First-principles data

Formula; Symmetry; Functional; Remark; Y3AlO–Y3AlS mixing energy (Pm-3m endmembers as reference) [meV per atom]
Al3Y9S2O; #164; AM05; doubtful: it includes the strain energy of another functional's geometry; 7.236